First-principles data

We ran r2SCAN ΔSCF on N on O's site next to Sn on In's site in InGaZnO4 (space group P2/m) (Ga and Zn ordered in rows, charge 0, on the O site with 1 Ga at 1.94 Å and 3 In at 2.21 to 2.23 Å and the In site with 6 O at 2.17 to 2.23 Å, atom: Ga with 4 O at 1.90 to 2.25 Å and 1 N at 1.92 Å, 1.9 Å from the defect) (remark: such values missed their lab check, which had only other elements) and found that its Ga 2p BE shift vs. pristine crystal is -0.31 eV, its Ga 2p initial-state CLS vs. defect-free bulk is -0.18 eV and its final-state contribution to the Ga 2p core-level shift relative to the perfect crystal is -0.13 eV. When B on Ga's site next to P on N's site in wurtzite GaN (space group P63mc) (charge 0, atom: Ga with 3 N at 1.93 to 1.94 Å and 1 P at 2.23 Å, 2.2 Å from the defect) is calculated with PBEsol ΔSCF on r2SCAN geometries (remark: such values missed their lab check, which had only other elements), the Ga 2p BE shift vs. pristine crystal is -0.16 eV.